DFT results

non-crystalline Ga-Zn oxide of metal composition Ga:Zn = 1:1, Zn atom (with a share of the trapped electrons; neighbours O at 2.03, 2.09 and 2.36 Å; nearest metal Zn at 2.40 Å; 2.82 Å from the defect) at an O vacancy holding one H (charge -1; as H on metal; the missing O was bonded to 2 Ga and 2 Zn; nearest metals Ga at 1.7 Å, Zn at 2.1 Å, Ga at 2.3 Å, Zn at 2.4 Å and Zn at 2.8 Å) by LAK ΔSCF on r2SCAN geometries (remark: not checked against measurements; a learned potential made the glass; it may ionize in a larger cell; metals trap two of the electrons; without the cell's charged background, about 0.2 eV higher per unit of positive charge) -> core-level Zn 2p binding-energy shift (relative to its element's mean in the defect-free film) -0.19 eV
rock salt-type GaN:Mg,Ta (4.17% Mg, 2.08% Ta, relative to all cations), unstressed, disorder represented by a single Ga₄₅Mg₂TaN₄₈ quasirandom cell by r2SCAN+rVV10 -> volume per cation site 18.81 Å³
Mg-Si co-doped wurtzite GaN with 16.7% Mg and 16.7% Si on the cation sites, (0001) film, -2% biaxial strain, Ga₃₂Mg₈Si₈N₄₈ SQS cell, homogeneous polarization switching via the h-BN-like structure by r²SCAN (remark: the same calculation in r2SCAN+rVV10 missed its lab check; real films switch at far lower fields) -> intrinsic coercive field from the path's steepest slope (forward) 52.8 MV/cm, intrinsic coercive field from the path's steepest slope (backward) 53.5 MV/cm
bare a-Al₂O₃, surface O atom (bonded to Al, and to C of the adsorbate; 0.6 Å above the adsorbate-free surface's top heavy atom) beside reacted CF2 (split into CF (on Al and O) and F (on Al)), adsorbate coverage of 0.90 per nm² by r2SCAN+rVV10 (remark: one small patch, and a learned potential made the glass; other products may be lower) -> bond length O-Al 1.89 Å, bond length O-C (to the adsorbate) 1.23 Å
non-crystalline Ga-Zn oxide of metal composition Ga:Zn = 2:1, Zn atom (bonded to 4 O at 1.89 to 2.05 Å), quenched structure 5, no defects by r2SCAN with semicore states (remark: such values missed their lab check; a learned potential made the glass) -> quadrupole coupling C_Q of ⁶⁷Zn 22.4 MHz
Si_Hf point defect close to the interface of amorphous HfO₂ on amorphous In₃GaZn₂O₈, 0.2 Å into the amorphous In3GaZn2O8 from interface 1, at a site bonded to 6 O, Fermi level at the VBM of amorphous In3GaZn2O8, against Si and hcp Hf by HSE06 (remark: one site in one model; not converged with the cell's size; a hybrid's energy for a metal is a doubtful reference; not checked against measurements) -> formation energy (charge +2) 0.68 eV
Ta-substituted rutile GeO₂ (P42/mnm) ([Ta] = 1.5×10²¹ cm⁻³, 4.17% of Ge sites), periodically repeated neutral dopants, lattice constants fixed at the undoped r2SCAN values, no SOC by r²SCAN (remark: not checked against measurements; dopant states pin the Fermi level, so the carrier count is an estimate) -> shift of the valence band edge on doping (aligned at the host's cores) -0.034 eV, spectral weight kept by the valence band edge 99 %, share of the valence band edge on Ta 0.0 %, spin splitting of the valence band edge (minority minus majority) 0.000 eV, shift of the conduction band edge on doping (aligned at the host's cores) 0.178 eV, spectral weight kept by the conduction band edge 93 %
reaction RuO(cymene)* → Ru(cymene)* + O* on Ru(10-11), cymene: p-cymene by harmonic transition-state theory on RPBE//rev-vdW-DF2 (remark: an adsorbate's ring lies on the surface, and has nearly left its metal) -> log10 of the forward rate constant in s⁻¹ (200 °C) 9.5, log10 of the forward rate constant in s⁻¹ (300 °C) 10.2, log10 of the forward rate constant in s⁻¹ (400 °C) 10.6
gaseous SiHI2OC(CH3)(O) by ωB97X-D3(BJ) -> dipole moment 2.55 D
(100)-oriented orthorhombic Hf₀.₅Zr₀.₅O₂ on amorphous SiO₂, added Cl atom (bonded to 1 Zr at 2.45 Å and 2 Hf at 2.52 to 2.84 Å; 0.6 Å into the orthorhombic Hf0.5Zr0.5O2 from the interface) at an O vacancy with added Cl (charge -1; 0.6 Å into the orthorhombic Hf0.5Zr0.5O2 from the interface) in a stack by HSE06 (remark: one small model of the interface; the alloy is an ordered stand-in) -> intrinsic-atomic-orbital (IAO) charge of Cl (ground state) -0.18 e
amorphous In-Ga-Zn oxide (In:Ga:Zn = 2:1:1), Zn atom (bonded to 4 O; 3.72 Å from the defect) at an O vacancy holding one H (charge -1; as H on metal; the missing O was bonded to 1 Ga and 2 Zn; nearest metals Zn at 1.6 Å, Ga at 1.6 Å, Zn at 2.6 Å, Zn at 2.7 Å and Zn at 3.4 Å) by HSE06 on r2SCAN geometries (remark: such values missed their lab check; a learned potential made the glass; it may ionize in a larger cell; metals trap two of the electrons, and in HSE06 such forms are almost never as stable as charge +1) -> quadrupole coupling C_Q of ⁶⁷Zn 17.9 MHz
hydroxylated (0001) surface of hexagonal La₂O₃ with 10.0 OH groups per nm², reaction OH* + aniline → NHPh* + H2O (surface group's replacement), 1.20 nm² supercell by RPBE//r2SCAN+rVV10 (remark: not checked against measurements; the product isn't quite the equation's) -> reaction energy (from the separated reactants to the separated products) 0.88 eV, reaction energy (from the separated reactants to the adsorbed products, before desorption) 0.95 eV, desorption energy of the gaseous product -0.06 eV